First-principles data

* Ti$_2$IrAu [P4/mmm]: DFT-r2SCAN titanium 3d density of states at the Fermi energy per eV per titanium atom 1.22, iridium 5d density of states at the Fermi energy per eV per iridium atom 0.26, gold 5d density of states at the Fermi energy per eV per gold atom 0.13
* TmNiGa [Pnma]: DFT-r2SCAN thulium 5d density of states at the Fermi energy per eV per thulium atom 0.53, nickel 3d density of states at the Fermi energy per eV per nickel atom 0.40, gallium 4s density of states at the Fermi energy per eV per gallium atom 0.034, gallium 4p density of states at the Fermi energy per eV per gallium atom 0.52
* CeMgTl [P$\bar{6}$2m]: DFT-r2SCAN cerium 5d density of states at the Fermi energy per eV per cerium atom 0.081, cerium 4f density of states at the Fermi energy per eV per cerium atom 0.045, thallium 6s density of states at the Fermi energy per eV per thallium atom 0.00, thallium 6p density of states at the Fermi energy per eV per thallium atom 0.053
* Fe$_5$Ge$_3$ [Cmcm]: DFT-r2SCAN iron 3d density of states at the Fermi energy per eV per iron atom 0.70, germanium 4s density of states at the Fermi energy per eV per germanium atom 0.022, germanium 4p density of states at the Fermi energy per eV per germanium atom 0.15